{"compound": "Cu thermal ALD on the Cu(111) surface with Cu(acac)2 as the precursor and H2O2 as the co-reactant", "system": "doses: 10 Pa for 2 s then 100 Pa for 10 s, with 5 s purges, acac: acetylacetonate", "method": "a mean-field microkinetic model on optB88-vdW//rev-vdW-DF2 (worse than guessing on published processes)", "remark": "this model missed its lab check; the precursor already loosens a ligand as it lands; the model has no sink for the precursor's carbon, so any that stays limits growth; saturation is unsure, as dense layers rebuild the surface; self-limited growth, with solid C favoured", "net Cu growth per cycle at 100 °C [atoms/nm²]": 0.26}